Calculated properties

Q: What does RPBE//r2SCAN+rVV10 give for the reaction H* + H* → H2(g) (recombinative desorption; both atoms leave one Ge atom) with both atoms from the first of two neighbouring top atoms that aren't dimerised (GeH-H and GeH-H) on H-terminated Ge(001)-(2×1) under −1.5% in-plane strain (2.48 nm² cell) (remark: not checked against measurements)?
A: The energy of reaction to the separated products is 0.40 eV and the reaction energy with products still adsorbed is 0.81 eV.

Task: estimate the PBE0-D3(BJ) on r2SCAN+rVV10 geometries result for one HCl molecule in amorphous hydrogenated silicon with 10 at.% hydrogen content (simulated as H12Si108) (at one cell's lowest site, centred 2.52 Å from the nearest atom of the undisturbed glass, closest contact H to Si 2.49 Å) (remark: not checked against measurements; a learned potential made the glass; for the intact gas, which may also react with the glass).
Answer: solution energy (relative to the free gas, negative if bound) -0.40 eV

Task: estimate the LAK on r2SCAN geometries result for an O atom (of a hydroxyl; neighbours Ga at 1.94 Å (which has 4 O), In at 2.29 Å (5 O), In at 2.59 Å (6 O); H at 0.976 Å; 0.98 Å from the defect) at an O vacancy holding two H (charge +2; as one H on metal and a hydroxyl; the missing O was bonded to 2 In, 1 Ga and 1 Zn; nearest metals Ga at 1.9 Å, Zn at 2.1 Å, In at 2.3 Å, In at 2.5 Å and Zn at 3.3 Å) in amorphous InGaZnO4 (cooled at 3 K/ps) (remark: such values missed their lab check; a learned potential made the glass; the sign means little, as η is near 1).
Answer: electric quadrupole coupling constant C_Q of the O-17 nucleus -5.88 MHz and ηQ 0.79

Q: What does TASK on r2SCAN geometries give for InP (F-43m) with Mg on 1.56% of the In sites (3.1×10²⁰ cm⁻³) (periodic array of neutral dopants, at the undoped r2SCAN+rVV10 lattice, no spin-orbit coupling) (remark: not checked against measurements)?
A: The penetration of the Fermi level into the valence band is 0.113 eV and the εc − εF is 1.944 eV.

Task: estimate the HISS result for an interstitial H2O (molecular or as 2 OH) in a-In-Ga-Zn-O with In:Ga:Zn = 4:1:1 (at a site beside a void where it rests at charge 0 as two hydroxyls, with O bonded to Ga at 1.86 Å, In at 2.19 Å, and O bonded to Zn at 2.10 Å, In at 2.25 Å, In at 2.27 Å) (remark: a learned potential made the glass; not checked against measurements, and a related check on crystals missed; one site in one model).
Answer: energy difference ΔE (two hydroxyls minus intact molecule) -0.77 eV

Q: What does RPBE//rev-vdW-DF2 give for NH adsorbed on Si-terminated tetragonal MoSi2(112) (1.24 nm² cell) (remark: not checked against measurements; the surface itself rearranges; at best metastable in rev-vdW-DF2; a forced packing, past saturation)?
A: The E_f per adsorbate at 17.7 nm⁻² (average, referenced to NH3(g) and H2(g)) is 0.64 eV and the E_f per adsorbate at 19.4 nm⁻² (average, referenced to NH3(g) and H2(g)) is 0.97 eV.

Task: estimate the r2SCAN+rVV10 result for the reaction Ge2H6 → GeH3* + GeH3* (opening one of the surface's Si-Ge bonds) on Si0.5Ge0.5(100)-(2×1) with the dangling bond of each dimer atom saturated by one H (1.22 nm² cell) (remark: this method missed its lab check on barriers; a lower path may exist; one random arrangement of the alloy).
Answer: activation barrier from the adsorbed state 2.44 eV and ΔETS (vs. separated reactants) 2.08 eV

Q: What does GGA-PBEsol give for the band of the antisymmetric Mo-F stretch of F bonded to Mo (mixed with the bend of OH bonded to two Al; 2 modes per cell) at the reacting site before the step O-H* + O-MoF5* → (O)2MoF4* + HF (earlier: MoF6 binds at O-H and loses F as HF) on (0001)-oriented α-Al2O3 with a hydroxylated surface (15.3 bridging OH sites/nm²) (1.4 nm² cell) (remark: not checked against measurements; less sure, as it couples to atoms that were held; rough, from few k-points)?
A: The IIR per cell (in-plane, x + y) is 600 km/mol.

Task: estimate the r²SCAN result for Zn(Al) in copper dialuminide (I4/mcm) (remark: not checked against measurements).
Answer: ΔEf relative to the most stable Zn site (Cu-rich limit set by E_f = 0 for a native defect) 0.00 eV, ΔEf relative to the most stable Zn site (Al-rich limit set by E_f = 0 for a native defect) 0.59 eV and relative formation energy of Zn (most stable site = 0) at chemical potentials midway between the two limits 0.00 eV

Task: estimate the harmonic transition-state theory on rev-vdW-DF2 result for the reaction Ru(PhEt)(chd)* → Ru(cyclo[CH2CHCHCHCHCH])(PhEt)* + H* on Ru(0001) precovered with 0.6 PhEt per nm² (1.59 nm² cell, PhEt: ethylbenzene, chd: 1,3-cyclohexadiene) (remark: this method missed its lab check on clean surfaces' barriers; may be too fast, as any rise to the separated fragments isn't counted).
Answer: log10 of the forward rate constant in s⁻¹ at 200 °C 2.9, log10 of the forward rate constant in s⁻¹ at 300 °C 4.7 and log10 of the forward rate constant in s⁻¹ at 400 °C 5.9

Task: estimate the LAK + Boltzmann transport with a constant mean free path result for BaCd (Pm-3m) (r2SCAN structure) (remark: not checked against measurements).
Answer: orbital magnetoresistance with the field perpendicular to the current (three-axis average, field × mean free path = 100 T nm) 0.40 %, orbital magnetoresistance with the field perpendicular to the current (three-axis average, field × mean free path = 1000 T nm) 23 %, three-axis-averaged longitudinal orbital magnetoresistance at Bλ = 100 T·nm 0.039 % and three-axis-averaged longitudinal orbital magnetoresistance at Bλ = 1000 T·nm 1.3 %

Task: estimate the GGA-PBEsol result for the band of the up-and-down vibration of H bonded to three Mo (mixed with the in-plane vibration of H bonded to three Mo; one mode per cell) at the reacting site after the step NH3 → NH2* + H* (NH3 dissociates at a bond to H) on pristine Mo(110) slab (1.1 nm² cell) (remark: not checked against measurements; the product may have lower forms).
Answer: IIR per cell (E ⊥ surface) 0.4 km/mol

Q: What does r²SCAN give for rhodium (Fm-3m) (in hydrostatic tension) (remark: run without spin, though a magnetic state lies lower at the highest stress; past the first instability in r2SCAN)?
A: The deformation energy at mean linear strain εm = 10% is 726.8 meV per atom, the deformation energy at mean linear strain εm = 12% is 970.0 meV per atom, the deformation energy at mean linear strain εm = 14% is 1225.1 meV per atom, the deformation energy at mean linear strain εm = 16% is 1486.5 meV per atom and the deformation energy at mean linear strain εm = 18% is 1749.8 meV per atom.

Task: estimate the r2SCAN+rVV10 result for wurtzite AlN co-doped with Mg (4.17% of cation sites) and Hf (4.17% of cation sites) (stress-free, one quasi-random Al44Mg2Hf2N48 cell, single domain).
Answer: clamped-ion piezoelectric constant e33 -0.44 C/m2, e33^int 2.14 C/m2 and elastic constant C33 without internal-strain relaxation 452 GPa

Q: What does LC-ωPBE-D3(BJ)/SMD//B3LYP-D4 give for H2SO4-assisted hydrolysis of the Si–O bond in Si(CH3)(OH)2-OSiH3 (a low-k organosilicate cluster model) in aqueous solution (3 further explicit waters, etchant at 1 mol/L, its parts already together, associative path) (remark: this method missed its lab check; the change with temperature is unreliable)?
A: The log10 of the Eyring rate constant per bond (s⁻¹) at 80 °C and 1 M preassociated etchant is -0.4 and the log10 of the Eyring rate constant per bond (s⁻¹) at 160 °C and 1 M preassociated etchant is 0.3.

Task: estimate the RPBE//rev-vdW-DF2 result for CH3C(N)NH2(a) → CH3C(N)NH(a) + H(a) on CoAl(110)-Al/Co (remark: not checked against measurements).
Answer: reaction energy at infinite separation of the adsorbed species -0.22 eV

Q: What does r2SCAN+rVV10 with PBEsol's Born charges and ε∞ give for perovskite SrTiO3 with 3 Sr replaced by Ba in a supercell of 4 formula units (lowest arrangement found, (001) film at -1% biaxial strain, space group Pm, pseudocubic axes a ≤ b, single domain at 0 K and fixed strain) (remark: this method missed its lab check; functionals give different space groups; for one orientation of the dopants; the cell is polar, so this may be a frozen ferroelectric's response; omits the quantum motion that keeps real SrTiO3 non-polar)?
A: The smallest principal value of the zero-frequency dielectric tensor is 30.9, the median eigenvalue of the static permittivity tensor εs is 258 and the ε_static (largest eigenvalue) is 383.

Q: What does ωB97M-V//ωB97X-D3(BJ) give for the gas-phase formation of Ir(C2H5)(acac)I(CO) from Ir(acac)(CO) and CH3CH2I via oxidative addition (acac: acetylacetonate) (remark: this method missed its lab check on transition metals' reaction enthalpies)?
A: The heat of reaction ΔH at 298 K is -236.3 kJ mol⁻¹, the Gibbs free energy of the products relative to the reactants at 100 °C and 1 bar is -167.2 kJ mol⁻¹, the Gibbs free energy of the products relative to the reactants at 200 °C and 1 bar is -147.9 kJ mol⁻¹, the Gibbs free energy of the products relative to the reactants at 300 °C and 1 bar is -128.6 kJ mol⁻¹ and the Gibbs free energy of the products relative to the reactants at 400 °C and 1 bar is -109.4 kJ mol⁻¹.

Q: What does ωB97X-D3(BJ) give for gaseous AsOBr3⁺ (doublet, cation of: tribromooxoarsenic)?
A: The E_ZPE is 0.154 eV, the lowest harmonic vibrational frequency is 81 cm^-1 and the harmonic wavenumber of the highest-frequency mode is 751 cm^-1.

Task: estimate the CCSD(T)//PBE0-D3(BJ) result for the gas-phase reaction InMe2(nBu) → InMe2 + nBu (remark: not checked against measurements).
Answer: bond dissociation enthalpy, ΔH_298 253.3 kJ mol⁻¹

Task: estimate the r2SCAN+rVV10//rev-vdW-DF2 result for dissociation of adsorbed CHC into C2* and H* on Al-terminated RuAl(100) (remark: the same calculation in rev-vdW-DF2 missed its lab check).
Answer: activation barrier relative to the adsorbed reactant 0.68 eV

Task: estimate the ωB97M-V//ωB97X-D3(BJ) result for gaseous Pt(acac) (name: (acetylacetonato)platinum).
Answer: ΔE_relax (cation, neutral geometry → cation geometry) -0.45 eV and anion relaxation energy (E_relaxed − E_neutral geometry) -0.30 eV

Q: What does scalar-relativistic r2SCAN give for an isolated pair of neutral Mn and Ge atoms (lowest electronic state found)?
A: The splitting between the two lowest-energy electron configurations found (R = 0.3 Å) is 0.57 eV, the splitting between the two lowest-energy electron configurations found (R = 0.8 Å) is 0.86 eV, the splitting between the two lowest-energy electron configurations found (R = 0.9 Å) is 0.48 eV, the splitting between the two lowest-energy electron configurations found (R = 1 Å) is 0.57 eV, the splitting between the two lowest-energy electron configurations found (R = 1.1 Å) is 0.05 eV and the splitting between the two lowest-energy electron configurations found (R = 1.2 Å) is 0.62 eV.

Q: What does HSE06-D3(BJ)//r2SCAN+rVV10 with a CCSD(T) cluster correction give for the etch step (*O)2SiF2 + FNO(g) → (*O)SiF3 + *ONO (FNO breaking the Si-O back bond) on amorphous SiO2 with 4.1 × 10¹⁴ F atoms/cm² (at the Si that starts bonded to F at 1.56, F at 1.58, O at 1.60 and O at 1.61 Å, whose 1.61 Å bond breaks, 1.45 nm² cell) (remark: not checked against measurements; one patch of a glass that a learned potential made; one site of one small amorphous model; the surface is metastable, as it has a lower form)?
A: The adsorption energy of the pre-reaction complex (negative if exothermic) is -0.26 eV and the ΔE (separated reactants → product) is -0.13 eV.

Task: estimate the optB86b-vdW on r2SCAN geometries result for Li migration by the vacancy mechanism in HfN (Fm-3m) (on Hf's site, paired with a vacancy of Hf) (remark: not checked against measurements; activation energies built on it missed their lab check).
Answer: migration energy for three-dimensional diffusion 3.67 eV and maximum saddle-point energy of the dopant-moving jumps, with the lowest dopant–vacancy pair as zero 1.45 eV

Task: estimate the HSE06 on r2SCAN+rVV10 geometries result for the polar Pca2₁ phase of Hf0.5Zr0.5O2 with 12.5 cat.% Sn (stress-free, one quasi-random Hf14Zr14Sn4O64 cell, lowest unconstrained path found for polarization reversal in 32 formula units) (remark: the saddle is unconfirmed).
Answer: calculated Eg (at the transition state) 5.84 eV

Q: What does r²SCAN give for the C54 TiSi2(001)/TiSi2(001) interface with 3.4 C atoms/nm² (listed from the bottom up, close-packed rows parallel, with a the shortest axis and c the longest) (remark: this method missed its lab check; an idealized interface)?
A: The minimum work of separation is 2.85 J m-2.

Task: estimate the harmonic transition-state theory on rev-vdW-DF2 result for CFO(a) → CF(a) + O(a) on the Cu(111) facet (remark: this method missed its lab check on barriers).
Answer: log10 of the forward rate constant in s⁻¹ at 200 °C -10.2, log10 of the forward rate constant in s⁻¹ at 300 °C -6.3, log10 of the forward rate constant in s⁻¹ at 400 °C -3.6 and base-10 logarithm of the per-site reverse rate constant in s⁻¹ at 300 °C and unit coverages 5.8

Task: estimate the HSE06-D3(BJ)//r2SCAN+rVV10 result for the reaction O-H* + HfCl4 → O-HfCl3* + HCl at a full inhibitor layer of aniline (bound by aniline + OH* → C6H6N* + H2O; 2.7 per nm²), less one molecule per cell, on amorphous TiO2 film surface with an areal OH density of 4.1/nm² (1.46 nm² cell) (remark: not checked against measurements; one patch of a glass that a learned potential made).
Answer: ΔETS (vs. separated reactants) -1.76 eV, activation barrier from the adsorbed state 0.99 eV, ETS(inhibited) − ETS(uninhibited), each at its best site -0.09 eV, ΔEr for forming the adsorbed products from the non-interacting reactants -1.78 eV and reaction energy to the fully separated products, referenced to the separated reactants -1.42 eV

Task: estimate the ωB97M-V/SMD//B3LYP-D4 with 12 explicit outer waters result for the aqueous equilibrium [In(H2O)6]³⁺ + C3H5O3⁻ ⇌ [In(C3H5O3)(H2O)4]²⁺ + 2 H2O (ligand, in any protonation state: L-lactate) (remark: this method missed its lab check; the method's mean absolute error on like measurements is 1.8 log units).
Answer: lg K for complex formation at 25 °C 4.9 and standard reaction Gibbs energy at 25 °C -28.1 kJ mol⁻¹

Task: estimate the HSE06 on r2SCAN geometries result for β-Ga2O3 (C2/m) with Hf on 8.33% of the Ga sites (3.2×10²¹ cm⁻³) (periodic array of neutral dopants, site beside 6 O, at the undoped r2SCAN lattice, no spin-orbit coupling) (remark: this method missed its lab check).
Answer: optical effective mass along a of the undoped host in the rigid-band approximation at the same electron concentration 0.591 m0, conductivity effective mass along b for the undoped host with rigid bands filled to the same electron concentration 0.556 m0 and optical (conductivity) effective mass of electrons in the c* direction (undoped host, RBA, same carrier density) 0.546 m0

Q: What does HSE06 ΔSCF give for a C atom (bonded to 4 Si at 1.82 to 1.87 Å; 2.6 Å from the defect's centre; 1.5 Å into the 4H-SiC from the interface at the Si face (0001) of 4H-SiC) at a C dangling bond (backed by three Si, a C adatom on the hollow site) (charge 0; spin moment 1 μB; 0.4 Å into the amorphous SiO2 from the interface at the Si face (0001) of 4H-SiC) in a stack of model 3 of the polar SiO2/4H-SiC interfaces (remark: atoms' shifts narrowly missed their lab check; one small model of the interface; the mean of any spin-split line)?
A: The defect-induced shift in the C 1s binding energy of the same atom is 0.05 eV.